adsorbed SiF₂ on Ir(111); detailed balance with unit sticking on r2SCAN+rVV10//rev-vdW-DF2 (remark: the same calculation in rev-vdW-DF2 missed its lab check on binding energies); log10 of the desorption rate constant in s⁻¹ (200 °C): -22.5; log10 of the desorption rate constant in s⁻¹ (300 °C): -15.7; log10 of the desorption rate constant in s⁻¹ (400 °C): -10.9
non-crystalline In-Zn oxide of metal composition In:Zn = 1:1, O atom (bonded to 2 In and 3 Zn at 1.97 to 2.37 Å), defect-free, quenched sample 4; r2SCAN with semicore states (remark: such values missed their lab check; a learned potential made the glass); quadrupole coupling C_Q of ¹⁷O: -1.65 MHz